DFT results

Task: estimate the r2SCAN+rVV10 result for benzaldehyde adsorbed on hydroxylated monoclinic ZrO2(-111), with 4.5 bridging OH per nm² (adsorbed without dissociation, 0.75/nm²) (remark: a bond of the surface opens).
Answer: d_min(O_ads-Zr_surf) 2.08 Å, d_min(C_ads-O_surf) 1.51 Å, largest C-O bond length change, adsorbed minus free molecule 0.121 Å, largest adsorption-induced change in C-C bond length 0.049 Å and largest C-H bond length change, adsorbed minus free molecule -0.010 Å